With HSE06, we obtain for the TiV2(10-10) surface (space group P63/mmc) (13.0 Å thin film) a theoretical band gap of 0.00 eV.

Calculations on the KCuS(001) surface (space group Pnma) (6.2 Å thin film) with HISS yield a theoretical band gap of 3.34 eV.